Simulation summary

TiN gate on the HfO2/SiO2 dielectric bilayer (2.75 nm/0.4 nm) with 3 O-plane and 4 contact-plane sites unoccupied and a cap plane containing 2 aluminum and 1 tantalum atoms by r2SCAN => threshold voltage 0.142 V, log10 of the gate leakage -5.68 A/cm², channel charge 9.56 10¹²/cm², effective work function 4.35 eV
TiC/HfO2 (1.9 nm)/SiO2 (0.7 nm) with 3 N in the oxygen plane and 4 Ga in the contact plane by LDA => threshold voltage 0.814 V, log10 of the gate leakage -8.70 A/cm², effective work function 5.02 eV, work of separation 5.17 J/m²